Simulation summary

Ru2AgCu5 [#156], +3% [0001] uniaxial strain, lateral dimensions fixed
functional: DFT-r2SCAN
mean NN distance: 2.601 Å
minimum distance from Ru to its nearest neighbors: 2.631 Å
first-shell Ru bond distance (max.): 2.986 Å

LuAg2O4 [#88], same cell size and shape as LuCu2O4
functional: DFT-r2SCAN
mean NN distance: 2.028 Å
mean bond length between the Ag site and its 4 nearest neighbours: 1.998 Å

NiAg5 [#65], same cell size and shape as PdAg5
functional: DFT-r2SCAN
mean NN distance: 2.819 Å
mean bond length between the Ni site and its 12 nearest neighbours: 2.847 Å

ordered MgSiSb0.5P0.5As [#5], same cell size and shape as Cd2Si2SbPAs2
functional: DFT-r2SCAN
mean NN distance: 2.409 Å
mean bond length between the Mg site and its 4 nearest neighbours: 2.664 Å

ordered Hg0.25Cd0.75S0.75Te0.25 [#160], same cell size and shape as HgZn3S3Te
functional: DFT-r2SCAN
mean NN distance: 2.436 Å
mean bond length between the Cd site and its 4 nearest neighbours: 2.435 Å

Pd4Si [#129], +3.6% [100]/[001] shear strain
functional: DFT-r2SCAN
mean NN distance: 2.465 Å
minimum distance from Pd to its nearest neighbors: 2.357 Å
first-shell Pd bond distance (max.): 2.872 Å

CsIF6 [#166]
functional: DFT-HSE06
remark: doubtful: two programs disagree under PBEsol
mean NN distance: 2.156 Å
mean bond length between the I site and its 6 nearest neighbours: 1.978 Å

NbCo2Pb [Fm-3m], on the lattice of NbCo2Sn
functional: DFT-r2SCAN
mean NN distance: 2.668 Å
mean bond length between the Pb site and its 8 nearest neighbours: 2.668 Å

V2Ir [Fd-3m], on the lattice of Cr2Ir
functional: DFT-PBEsol
mean NN distance: 2.469 Å
mean bond length between the V site and its 6 nearest neighbours: 2.335 Å

Cr3NiN [#115], same cell size and shape as Cr3PtN
functional: DFT-PBEsol
mean NN distance: 2.047 Å
mean bond length between the Ni site and its 12 nearest neighbours: 2.695 Å

Al4NP2Sb [Amm2], +4.5% shear strain between [010] and [001]
functional: DFT-r2SCAN
mean NN distance: 2.174 Å
minimum distance from N to its nearest neighbors: 1.952 Å
first-shell N bond distance (max.): 2.173 Å

C6H8N2O2 [#14], ε_biax = +2.4% in the (001) plane, all other strains zero
functional: r2SCAN+D3(BJ)
mean NN distance: 1.163 Å
minimum distance from N to its nearest neighbors: 1.286 Å
first-shell N bond distance (max.): 1.372 Å

Au3Cu4In2 [#12], same cell size and shape as Au3Ag4In2
functional: DFT-PBEsol
mean NN distance: 2.832 Å
mean bond length between the Cu site and its 12 nearest neighbours: 2.918 Å

Al4MnCu [#123], same cell size and shape as Ti4MnCu
functional: DFT-PBEsol
mean NN distance: 2.564 Å
mean radius of the first coordination shell around the aluminum site: 2.834 Å

Zn7HgSe7Te [P3m1], +2% uniaxial strain along [0001], other dimensions held
functional: DFT-HSE06
mean NN distance: 2.516 Å
minimum distance from Zn to its nearest neighbors: 2.489 Å
first-shell Zn bond distance (max.): 2.689 Å

SnPtS4 [#109], same cell size and shape as TiPtS4
functional: DFT-r2SCAN
mean NN distance: 2.341 Å
mean bond length between the Sn site and its 6 nearest neighbours: 2.442 Å